Calculated properties

Calculations on Cu2Nb4O11 in #12 with PBEsol (remark: doubtful) yield a hole conductivity effective mass (directional harmonic mean) of 2.905 m_e.

With r2SCAN, we obtain for Mn4Al6WO16 in #82 a highest spin moment of any atom of 4.530 Bohr magnetons.

Calculations on Hf2ZrS6 in #148 with SevenNet-0+D3(BJ) (machine-learned potential) (remark: without LO-TO splitting) yield a highest optical phonon frequency at Γ of 338 cm-1.

Calculations on GePN3 in #38 with PET-OMat-S (machine-learned potential) (remark: without LO-TO splitting) yield a highest optical phonon frequency at Γ of 1072 cm-1.